## IrPdPt₂ (P4/mmm, #123)
r²SCAN results
average volume of iridium atoms by Bader partitioning: 14.4 Å^3
average volume of palladium atoms by Bader partitioning: 14.2 Å^3
average volume of platinum atoms by Bader partitioning: 15.6 Å^3

## TlIn₂VCl₆ (P2₁/c, #14)
r2SCAN+U+rVV10 results
average volume of thallium atoms by Bader partitioning: 31.9 Å^3
average volume of indium atoms by Bader partitioning: 28.1 Å^3
average volume of vanadium atoms by Bader partitioning: 9.4 Å^3
average volume of chlorine atoms by Bader partitioning: 28.6 Å^3

## Y₂Ru₄Ge₃P (P4mm, #99)
r²SCAN results
average volume of yttrium atoms by Bader partitioning: 15.2 Å^3
average volume of ruthenium atoms by Bader partitioning: 18.4 Å^3
average volume of germanium atoms by Bader partitioning: 16.7 Å^3
average volume of phosphorus atoms by Bader partitioning: 16.4 Å^3

## Y4Pd2O (I4/mmm)
r²SCAN results
average volume of yttrium atoms by Bader partitioning: 17.1 Å^3
average volume of palladium atoms by Bader partitioning: 36.6 Å^3
average volume of oxygen atoms by Bader partitioning: 13.0 Å^3

## Ni₄CuSi (C2/m, #12)
r²SCAN results
average volume of nickel atoms by Bader partitioning: 10.8 Å^3
average volume of copper atoms by Bader partitioning: 10.7 Å^3
average volume of silicon atoms by Bader partitioning: 10.0 Å^3

## ordered ZnSnAs₁.₅P₀.₅ (C2, #5)
r2SCAN+rVV10 results
average volume of zinc atoms by Bader partitioning: 15.7 Å^3
average volume of tin atoms by Bader partitioning: 23.8 Å^3
average volume of arsenic atoms by Bader partitioning: 29.3 Å^3
average volume of phosphorus atoms by Bader partitioning: 27.2 Å^3

## Pd2Ag3Au4 (C2/m)
r²SCAN results
average volume of palladium atoms by Bader partitioning: 16.0 Å^3
average volume of silver atoms by Bader partitioning: 15.3 Å^3
average volume of gold atoms by Bader partitioning: 18.3 Å^3

## La₃Np₂O₁₀ (P1̄, #2)
r2SCAN+U results
average volume of lanthanum atoms by Bader partitioning: 17.8 Å^3
average volume of neptunium atoms by Bader partitioning: 14.4 Å^3
average volume of oxygen atoms by Bader partitioning: 13.2 Å^3

## Ba3Rh3In2 (Pnma)
r²SCAN results
average volume of barium atoms by Bader partitioning: 29.6 Å^3
average volume of rhodium atoms by Bader partitioning: 29.8 Å^3
average volume of indium atoms by Bader partitioning: 25.8 Å^3

## RbK₂Tl₃I₆ (C2/m, #12)
r2SCAN+rVV10 results
average volume of rubidium atoms by Bader partitioning: 29.6 Å^3
average volume of potassium atoms by Bader partitioning: 23.1 Å^3
average volume of thallium atoms by Bader partitioning: 34.4 Å^3
average volume of iodine atoms by Bader partitioning: 57.2 Å^3

## LaIrGa₄ (Cmcm, #63)
r²SCAN results
average volume of lanthanum atoms by Bader partitioning: 21.5 Å^3
average volume of iridium atoms by Bader partitioning: 22.8 Å^3
average volume of gallium atoms by Bader partitioning: 17.8 Å^3

## La₈Sn₅S (I4̄, #82)
r²SCAN results
average volume of lanthanum atoms by Bader partitioning: 26.4 Å^3
average volume of tin atoms by Bader partitioning: 42.9 Å^3
average volume of sulfur atoms by Bader partitioning: 32.0 Å^3